Compound; Symmetry; Theory; Calculated band-gap energy [eV]
RuCu4; R-3m; HISS; 0.00